First-principles data

Within TASK on r2SCAN geometries, MgZnO2 in space group Pmc2₁ doped to 1.3×10²¹ cm⁻³ with W on the Mg sublattice (6.25% of sites) (ordered alloy, periodic array of neutral dopants, at the undoped r2SCAN lattice, site symmetry m, no spin-orbit coupling) (remark: not checked against measurements; another form is close in energy, and other methods may prefer it) is found to have a mean energy of the lowest W d resonance in the minority spin channel of the conduction band relative to the VBM of 5.43 eV, a minimum energy of the lowest spin-minority W d level in the CB, measured from the valence band maximum of 5.26 eV, an upper edge of the lowest minority-spin W d band in the conduction band, above the VBM of 5.57 eV, a filling of the lowest minority-spin W d level in the conduction band of 0.0 % and a PDOS weight on W of the lowest minority-spin W-d conduction-band level of 59 %.